{"formula": "Cu9Zn2", "sg": "C2/m", "xc": "r2SCAN+rVV10", "remark": "doubtful: it includes the strain energy of another functional's geometry", "formation energy [eV per atom]": -0.05}
{"formula": "NbVI6", "sg": "P-31m", "case": "+1.5% uniaxial strain along [11-20]", "xc": "PBEsol+DMFT", "calculated band gap [eV]": 0.00}
{"formula": "ZrIr2Pt", "sg": "P4/mmm", "xc": "vdW-DF-cx", "volume [Å³ per atom]": 15.5}
{"formula": "Fe7Ni2", "sg": "P-3m1", "xc": "BEEF-vdW", "magnetic moment [μB per atom]": 2.16}
{"formula": "KTlO", "sg": "C2/m", "case": "-0.8% uniaxial strain along [100]", "xc": "GLLB-SC", "hole mass (harmonic mean over directions) [m_e]": 1.870}
{"formula": "beta-cristobalite silicon(IV) oxide", "sg": "Fd-3m", "xc": "SevenNet-0 (machine-learned potential)", "formation energy [eV per atom]": -2.83, "experiment": "formation enthalpy -906 kJ/mol, or -3.13 eV/atom (β cristobalite, 298 K)"}
{"formula": "Ca2RuNbO6", "sg": "C2/m", "xc": "DFT (r2SCAN)", "mean distance from the Nb site to its 6 nearest neighbours [Å]": 1.981}
{"formula": "NiAu3In", "sg": "I4mm", "case": "+2% biaxial strain in the (100) plane", "xc": "TASK", "density of states within about 0.2 eV of the Fermi level [states/eV per atom]": 0.484}
{"formula": "LuIn2BiTe4", "sg": "P2/m", "xc": "PET-OMat-S (machine-learned potential)", "bulk modulus [GPa]": 28}
{"formula": "In5AsSb4", "sg": "R-3m", "xc": "DFT (r2SCAN)", "volume [Å³ per atom]": 27.2}
{"formula": "La2NiCd4Ge2", "sg": "I4/mmm", "xc": "MACE-MPA-0 (machine-learned potential)", "elastic constant C44 [GPa]": 26.12, "Poisson's ratio (Hill average)": 0.263, "longitudinal speed of sound in a polycrystal [km/s]": 3.529, "transverse speed of sound in a polycrystal [km/s]": 2.001, "elastic Debye temperature [K]": 229.1}
{"formula": "V2PdCu", "sg": "P4/mmm", "xc": "PET-OMat-S (machine-learned potential)", "lowest optical phonon at the zone centre (negative if imaginary) [cm⁻¹]": 126.0}
{"formula": "Ca3Fe2O5Br2", "sg": "I4/mmm", "xc": "MACE-MPA-0 (machine-learned potential)", "lowest optical phonon at the zone centre (negative if imaginary) [cm⁻¹]": -104.7}
{"formula": "rhombohedral bismuth iron oxide", "sg": "R3c", "xc": "r2SCAN0", "magnetic moment [μB per atom]": 0.00, "experiment": "BiFeO3 (perovskite): saturation moment per atom 0.01 μB (in a saturating field, 5 K, weak ferromagnetism of canted antiferromagnet, epitaxial film, SQUID magnetometry)"}
{"formula": "Sc2In3Ga2N7", "sg": "I4mm", "xc": "DFT (LDA)", "remark": "doubtful: the gap is so narrow that the bands may be crossed or inverted", "calculated smallest direct gap [eV]": 0.485}
{"formula": "Sn3SiO8", "sg": "I-42m", "case": "on the lattice of Zr3SiO8", "xc": "hybrid DFT (HSE06)", "calculated smallest direct gap [eV]": 3.003, "hole mass (harmonic mean over directions) [m_e]": 1.098}
{"formula": "Ta2CrS6", "sg": "P-31m", "xc": "HSE06+D3(BJ)", "magnetic moment [μB per atom]": 0.22}
{"formula": "Mg4Zn3Se5Te2", "sg": "R3m", "xc": "DFT (r2SCAN)", "density of states within about 0.4 eV of the Fermi level [states/eV per atom]": 0.098}
{"formula": "CrInTe4", "sg": "P2/m", "case": "-3% uniaxial strain along [010]", "xc": "DFT-PBEsol", "density of states within about 0.4 eV of the Fermi level [states/eV per atom]": 0.507, "largest spin moment on one atom [μB]": 2.530, "uniaxial stress, positive in tension [GPa]": -1.272}
{"formula": "Y3Co3Sn", "sg": "Cmcm", "xc": "AM05", "remark": "doubtful: it includes the strain energy of another functional's geometry", "formation energy [eV per atom]": -0.30}
{"formula": "carbon dioxide (CO2)", "sg": "P4_2/mnm", "xc": "PBEsol+D3(BJ)", "electron effective mass [electron masses]": 1.32}
{"formula": "MgZn5Se2Te4", "sg": "P3m1", "xc": "PBEsol0", "calculated smallest direct gap [eV]": 2.269}
{"formula": "VWSi2C4", "sg": "P3m1", "case": "on the lattice of NbWSi2C4", "xc": "SCAN", "density of states within about 0.2 eV of the Fermi level [states/eV per atom]": 0.312}
{"formula": "SnPtS4", "sg": "P3m1", "xc": "r2SCAN+rVV10", "hole mass (harmonic mean over directions) [m_e]": 1.223, "shear modulus (Hill average) [GPa]": 26.31, "Young's modulus (Hill average) [GPa]": 65.55, "elastic constant C11 [GPa]": 166.2, "elastic constant C12 [GPa]": 47.86}